Computed values

acetylacetone (enol) adsorbed on hydroxylated bixbyite Y2O3(111), with 3.1 bridging OH per nm², coverage 0.52 per nm², intact; r2SCAN+rVV10 (remark: at best metastable, as a reacted form is lower in r2SCAN+rVV10); Q_Bader(adsorbate), net: -0.33 e; vacuum energy level shift on adsorption: 0.18 eV
t-Hf₀.₅Zr₀.₅O₂ (100) slab in vacuum (P42/nmc, 10 cation layers), indexed on a 3.6 × 3.6 × 5.2 Å cell, Hf and Zr in alternate planes, bare; r2SCAN on r2SCAN+rVV10 geometries (remark: not checked against measurements); ΔE_bulk of the parent phase relative to the m-phase (P21/c): 113.7 meV per cation
C at the Mo/TaN coincidence phase boundary, (110) plane of Mo against the N-terminated (0001) plane of WC-type TaN, one solute atom per 1.05 nm², matched at 15:14 surface cells, rotated by 0.4°, TaN strained by 1.4% and -0.7%; r2SCAN meta-GGA (remark: this method missed its lab check; an idealized interface, with no sites tried inside the TaN; the fracture surfaces are metastable); Rice-Wang ΔW_sep per solute, solute retained on the cleaved Mo surface (< 0 embrittling): 0.10 eV; segregation-induced change in ideal work of fracture per unit area, solute ending up on the Mo fracture surface: 0.02 J/m^2
low-density amorphous InGaZnO₄ (5.24 g/cm³), O atom (neighbours Zn at 1.87 Å (which has 3 O), Zn at 1.98 Å (4 O), Zn at 2.08 Å (4 O), In at 2.20 Å (3 O); 2.55 Å from the defect) at an O vacancy (charge 0; the missing O was bonded to 3 In and 1 Zn; nearest metals In at 1.5 Å, In at 2.0 Å, Zn at 2.8 Å, In at 2.8 Å and In at 3.3 Å), 1 eV broadening, energy scale calibrated to ZnO's measured peak; r2SCAN with half a core hole (remark: such values missed their lab check; a learned potential made the glass); O K-edge absorption onset at a cross section of 0.25 Mb: 531.74 eV; O K-edge XAS centroid (528–548 eV): 538.54 eV; O K-edge NEXAFS peak position (1st of 5): 533.5 eV; absorption peak position E_peak at the O K edge (peak 2 of 5): 536.6 eV; E_peak (O K-edge absorption, peak 3 of 5): 538.2 eV; oxygen K-edge absorption peak energy (4th of 5 peaks): 540.7 eV
hydrogenated amorphous silicon carbide (SiC:H) with 42% H (modelled as Si40C44H60), one triplet O2 molecule, at one cell's lowest site, centred 2.45 Å from the nearest atom of the undisturbed glass, closest contact O to H 2.41 Å; r2SCAN on r2SCAN+rVV10 geometries (remark: not checked against measurements; the glass is a bond-switching model; the search can miss sites where the gas takes an electron or reacts); solution energy (relative to the free gas, negative if bound): -0.03 eV
α-cristobalite SiO2(101) with 4.9 single silanols per nm², Zr atom (bonded to 4 Br, and to 2 O of the surface) of intact adsorbed ZrBr4, coverage 0.61 per nm²; r2SCAN ΔSCF on r2SCAN+rVV10 geometries (remark: its lab check passed, but had no case like this; its calibration, in a metal, may not carry over; less sure for a transition metal in a compound); Zr 3d5/2 core-level binding energy (CLBE, from the surface's pre-adsorption vacuum level, aligned to one measured peak): 188.29 eV
slab model of the orthorhombic Pbcn HfO₂ (111) surface (free-standing, 5 cation layers), indexed on a 4.9 × 5.7 × 5.2 Å cell, with 2 × (O replaced by 2 F) on each face per 48 Å² cell; r2SCAN+rVV10 (remark: not checked against measurements); cation layer 1–2 spacing (surface layer = 1, avg. of both sides): 3.041 Å; cation layer 2–3 spacing (surface layer = 1, avg. of both sides): 3.029 Å
gas-phase fragmentation of the TaCl₂⁻ anion to Cl⁻ and neutral TaCl; ωB97M-V//ωB97X-D3(BJ) (remark: not checked against measurements; includes a large, rough spin-orbit shift; a ground state's spin is unsure); 0 K dissociation energy: 3.03 eV
bare β-Si3N4(0001), surface Si atom (bonded to 3 N, and to O of the adsorbate; 0.2 Å below the adsorbate-free surface's top heavy atom; one of 2 alike) beside reacted acetylacetone (enol) (split into C5H7O2 (on N and Si) and H (on N)), coverage 0.67 per nm²; r2SCAN ΔSCF on r2SCAN+rVV10 geometries (remark: its lab check passed, but had no case like this; the surface is metastable, as it has a lower form; other products may be lower); Si 2p3/2 core-level binding energy (CLBE, from the surface's pre-adsorption vacuum level, aligned to one measured peak): 107.51 eV; binding energy offset of the silicon 2p3/2 photoemission peak from the substrate's own peak: 0.70 eV; initial-state component of the Si 2p3/2 binding energy shift with respect to the substrate line: 0.45 eV; ΔBE_final(Si 2p3/2) vs. substrate peak: 0.25 eV
strained Si(001)-2x1:H (+1.5% in-plane, negative for compression), reaction H(g) + H* → H2(g) (abstraction by a radical) at a surface Si atom, 2.44 nm² cell; r2SCAN+rVV10 (remark: this method missed its lab check on barriers; no saddle was found); activation energy from the start of the reaction path: 0.00 eV
gaseous ZnPh⁺, singlet, cation of: phenylzinc; ωB97X-D3(BJ); Zn–C interatomic distance (central atom to ligand): 1.940 Å
gaseous GaC2H9N2 in the saturated vapor over solid Ga2(C2H7N2)2H4 (C2H7N2 has SMILES CN(C)[NH-]), molecular crystal, space group Cc, 2 formula units per primitive cell; rev-vdW-DF2 (remark: this method missed its lab check on differences between like compounds; melting and decomposition are ignored; this method overstates metal-organics' vapor pressures, on average over tenfold; this functional's sublimation energies depend on the pseudopotentials); gas-phase mole fraction at the 1 Torr saturation temperature: 2.4e-06
a bilayer of α-In2Se3 (fourfold side up) on α-In2Se3 (fourfold side down) in AbBcA AcBbA stacking, sites lettered from the bottom, anions in capitals; HSE06-D3(BJ) on r2SCAN+rVV10 geometries (remark: not checked against measurements; a layer's own planes slip at some shifts, so it may keep its form only by symmetry; sensitive to the layer spacing, which this method didn't relax); total energy relative to the AbBcA BaCcB stacking: 160.88 meV per unit cell
wurtzite GaN, lithium replacing gallium (Li_{Ga}), net spin 2 μB at charge 0 and 1 μB at charge -1; HSE06 hybrid DFT; (0/1-) acceptor level above the valence band: 0.60 eV; (0/1-) acceptor level below the conduction band: 2.62 eV [measured: GaN (P63mc): defect level above the valence band 0.75 eV (for Li, acceptor); GaN (wurtzite, P63mc): defect level above the valence band 0.75 eV (for Li, acceptor, Ga site)]
Al(CH₃)(ads) on Ir(211), 1.09 nm² cell; RPBE//rev-vdW-DF2 (remark: not checked against measurements); mean energy of formation per adsorbate from Al(s), CH₄(g) and H₂(g) at 9.1 per nm²: -1.00 eV; mean energy of formation per adsorbate from Al(s), CH₄(g) and H₂(g) at 11.0 per nm²: -0.60 eV
amorphous SiOCN with 11% H (modelled as Si40O40N18C10H14), reaction Si-O + NH3 → Si-NH2 + H-O of one molecule with one Si-O bond, at one 1.65 Å bond picked for a low transition state and for a low product, with the attacked Si bonded to 2 O and 2 N, and the leaving O to 2 Si at an angle of 134° to the bond; r2SCAN on r2SCAN+rVV10 geometries (remark: the same calculation in r2SCAN+rVV10 missed its lab check on reaction energies; the glass is a bond-switching model); energy change on reaction, starting from the free gas and the gas-free glass (negative when favoured): -0.72 eV